Simulation summary

Q: What does SCAN give for Ga₂NP [No. 156]?
A: The DOS within ~0.4 eV of E_F is 0.058 states/eV per atom.

Task: estimate the GGA-PBEsol result for ordered Si₀.₅Sn₀.₅ [No. 166].
Answer: unit cell dimension a 4.240 Å and c 20.70 Å

Task: estimate the PBE+D3(BJ) result for a sheet of Cu2Sb2Se5 [P-3m1] (1 layer).
Answer: calculated E_gap 0.00 eV

Q: What does GGA-PBE give for a neutral Al-on-Cu antisite defect in Pt₂CuAl [No. 123] (32-atom cell, from the pure elements)?
A: The E_f is -1.43 eV.

Task: estimate the HSE result for an ultrathin sheet of SnPtS₄ [No. 12] (2 layers).
Answer: calculated lowest direct band-gap energy E_dir 2.092 eV

Task: estimate the GGA-PBEsol result for the (001) MgHf₂O₅ surface [No. 63] (10.4 Å film).
Answer: calculated E_gap 3.64 eV

Task: estimate the r2SCAN+D3(BJ)-ATM result for a neutral Si vacancy in Ge3Si3N8 [P-6] (42-atom cell).
Answer: total spin magnetic moment of the cell 4 μB and largest local spin magnetic moment μ_spin 0.706 μB

Task: estimate the DFT-LDA result for an ultrathin sheet of AsGaSe₂Te [No. 8] (1 layer) (remark: doubtful).
Answer: electron work function 5.51 eV

Q: What does GGA-PBE give for the (11-20) surface of TaAs [P-6m2] (8.4 Å film) (remark: doubtful: it includes the strain energy of another functional's geometry)?
A: The E_surf is 1.97 J m-2.

Q: What does DFT-LDA give for an Al-on-Ge substitution in GeS₂ [No. 12] (1 in 12) (remark: doubtful: the moment doesn't fit the electron count, so bands are partly filled on this k-mesh)?
A: The calculated largest spacing between adjacent energy levels near the Fermi level is 1.617 eV and the calculated energy gap between occupied and unoccupied states is 0.000 eV.
When undoped GeS2 (amorphous) is measured, the optical gap is 3.15 eV.

Q: What does PET-MAD-S 1.6 (machine-learned potential) give for PtNiSi₂ [No. 99]?
A: The average volume per atom is 13.1 Å3/atom.

Q: What does PET-OMAD-S (machine-learned potential) give for the (110) B2 RuAl surface (4.2 Å film)?
A: The E_surf is 2.45 J m-2.

Task: estimate the HSEsol result for substitutional In (site 1 of 2) in 4H-Ge [No. 194] (12.5% In) (remark: doubtful).
Answer: total spin magnetic moment of the cell 0.000 μB and largest local spin magnetic moment μ_spin 0.000 μB

Task: estimate the HSEsol result for an ultrathin sheet of ScInSb₂Te₆.
Answer: calculated largest spacing between adjacent energy levels near the Fermi level 0.648 eV and calculated energy gap between occupied and unoccupied states 0.648 eV

Task: estimate the HSE06@PBE result for the (112̄0) ordered Ge₀.₂₅Si₀.₇₅ surface [No. 156] (5.8 Å film, hydrogen-capped).
Answer: calculated lowest direct band-gap energy E_dir 3.159 eV

Task: estimate the GGA-PBE result for a neutral Zn-on-In antisite defect in cubic spinel ZnIn₂S₄ (28-atom cell).
Answer: mean outward NN displacement Δr around the defect -0.077 Å and maximum atomic displacement in the host lattice 0.096 Å

Q: What does PBEsol+U give for HfVO4 [Pmn21]?
A: The largest local spin magnetic moment μ_spin is 1.060 μB.

Task: estimate the GGA-PBEsol result for ordered Li₂Se₀.₅S₀.₅ [No. 123].
Answer: average volume per atom 16.3 Å3/atom

Q: What does GGA-PBE give for a neutral As-on-Sb antisite defect in CuPt-type GaAs₀.₅Sb₀.₅ (28-atom cell)?
A: The DOS within ~0.4 eV of E_F is 0.043 states/eV per atom.

Q: What does r2SCAN+rVV10 give for Li2AlGaO4 [Pc] (remark: doubtful: it includes the strain energy of another functional's geometry)?
A: The excess enthalpy over a mechanical mixture of Pna21 LiGaO₂ and Pna21 LiAlO₂ is 2.578 meV atom⁻¹.

Q: What does GGA-PBEsol give for Ga₂AlP₂As [No. 8]?
A: The minimum optical phonon frequency ω_min at the Γ point (imaginary modes negative) is 87.00 1/cm.

Task: estimate the MACE-MPA-0+D3(BJ) (machine-learned potential) result for Sb₄AsTe₄Br [No. 8].
Answer: formation enthalpy -0.17 eV per atom

Q: What does GGA-PBE give for a C-on-N substitution (next to 2 Al) in YScAl₄N₆ [No. 8] (16.7% C)?
A: The total spin magnetic moment of the cell is 1 μB and the largest local spin magnetic moment μ_spin is 0.325 μB.

Task: estimate the GGA-PBE result for Ge substituting for In in ScInN2 [R-3m] (under -2% of biaxial strain in the (0001) plane ({111} on the underlying cubic axes), 1 in 7) (remark: doubtful: it includes the strain energy of another functional's geometry).
Answer: ΔE_sub 0.97 eV